Computed values

Compound, Space group, Case, Functional, Remark, Result
ScPtAl, Pnma, -, LDA, -, N(E) within ~0.4 eV of E_F 0.542 states/eV per atom
Ba2AlGa3O8, P3, -, PBEsol, -, highest Γ-point phonon frequency of the simulation cell 902.3 cm-1
C15 NbCo2, -, "lead replacing cobalt (Pb_Co), 1 out of 16", r2SCAN, -, N(E) within ~0.4 eV of E_F 1.361 states/eV per atom
Ga2Al2NP3, Cm, "(010) surface plane, film thickness 7.3 Å", r²SCAN+SOC, -, computed E_g^dir 2.021 eV
Al4AsPSb2, P2/m, -, PET-MAD-S 1.6 (machine-learned potential), -, cell volume per atom 20 Å³ per atom
CaNi2Ga, P63/mmc, "(11-20) surface plane, film thickness 10.2 Å", r2SCAN, doubtful, N(E) within ~0.2 eV of E_F 0.751 states/eV per atom
TiSiO4, F-43m, -, HSE06, -, lattice constant a 7.869 angstrom
NaAcPb2Se4, I-4m2, -, HSE06, -, enthalpy of formation -1.3 eV/atom
Ag2GeS2Te, Imm2, "(010) surface plane, film thickness 5.9 Å", HSE06, -, conduction band minimum below the vacuum level 4.3 eV
NbVMo2, Fm-3m, "(110) surface plane, film thickness 4.4 Å", r2SCAN, -, N(E) within ~0.2 eV of E_F 1.090 states/eV per atom
LiGaPb2O6, P-31m, "(10-10) surface plane, film thickness 18.7 Å", r2SCAN, -, conduction band minimum below the vacuum level 6.2 eV
FeSi-type RuSi, -, "palladium replacing silicon (Pd_Si), 1 out of 16", rev-vdW-DF2, -, computed HOMO-LUMO energy gap ΔE_HL 0.000 eV
YNi2CuGa4, R-3m, "(10-10) surface plane, film thickness 3.5 Å", HSE06, -, computed E_g 0.0 eV
In3Al3P2As4, P3m1, "neutral P-on-As antisite (site 4 of 4), 48-atom cell", LDA, -, computed largest gap near E_F 0.509 eV; computed HOMO-LUMO energy gap ΔE_HL 0.509 eV
Zr5Ru, C2/m, "hafnium replacing zirconium (Hf_Zr) (13-fold site), 1 out of 30", WC, -, N(E) within ~0.4 eV of E_F 1.182 states/eV per atom
KCaAs, P4/nmm, "(100) surface plane, film thickness 10.1 Å", HSE06, -, valence band maximum below the vacuum level 3.5 eV
TaNbMo2, Cmm2, "(010) surface plane, film thickness 11.4 Å", PBEsol, -, surface energy σ 2.8 J/m2
Tl2ReCl2Br4, C2/m, -, SCAN+rVV10, not the ground state, magnetic moment per atom 0.3 Bohr magnetons per atom
Be2HgZnTe4, P3m1, "(11-20) surface plane, film thickness 8.3 Å", HISS, -, computed E_g^dir 2.748 eV
Ba2GeNAs, P21/m, "(010) surface, 6.3 Å film", LDA, -, computed E_g^dir 0.367 eV
Y8Al, I4/mmm, "(110) surface, 14.8 Å film", SCAN+rVV10, -, work function Φ 3.2 eV
HfPdAgAl, F-43m, -, optB86b-vdW, -, N(E) within ~0.2 eV of E_F 0.405 states/eV per atom; mean Fermi velocity ⟨v_F⟩ 5.197 10⁵ m/s
Zr8PdPt7Sn2Ge2Si4, Cm, -, HSE06, -, cell volume per atom 20 Å³ per atom
Zr2V3W, R-3m, "neutral missing zirconium atom (Va_Zr), 24-atom cell, chemical potentials of the pure elements", r2SCAN, -, ΔE_f 4.8 eV